DFT results

compound & case & method & result \\
\hline
reaction HCOOH* + O* → HCOO* + OH* on the Mo(321) surface & - & rev-vdW-DF2 & O-H distance in the transition state (breaking bond) 1.26 Å; H-O distance in the transition state (forming bond) 1.20 Å; magnitude of the transition state's imaginary frequency (rigid slab) 970 cm-1; net Bader charge on the adsorbate in the transition state -1.79 e; zero-point correction to the forward barrier -0.11 eV \\
the reaction COH* → CO* + H* on Ir(211) & - & rev-vdW-DF2 & O-H distance in the transition state (breaking bond) 1.22 Å; magnitude of the transition state's imaginary frequency (rigid slab) 1352 cm-1; net Bader charge on the adsorbate in the transition state -0.16 e; zero-point correction to the forward barrier -0.20 eV \\
surface reaction CH3CH2OH_ads → CH3CH2O_ads + H_ads on single-crystal Ru(0001) & - & rev-vdW-DF2 & O-H distance in the transition state (breaking bond) 1.43 Å; magnitude of the transition state's imaginary frequency (rigid slab) 1175 cm-1; net Bader charge on the adsorbate in the transition state -0.34 e; zero-point correction to the forward barrier -0.24 eV \\
reaction of adsorbed N,N'-diisopropylacetamidinate with adsorbed H2O to give adsorbed N,N'-diisopropylacetamidine and adsorbed OH on Cu(111) & HiPr-amd: N,N'-diisopropylacetamidine, iPr-amd: N,N'-diisopropylacetamidinate & rev-vdW-DF2 & O-H distance in the transition state (breaking bond) 1.14 Å; N-H distance in the transition state (forming bond) 1.37 Å; magnitude of the transition state's imaginary frequency (rigid slab) 434 cm-1; net Bader charge on the adsorbate in the transition state -0.52 e; zero-point correction to the forward barrier -0.07 eV \\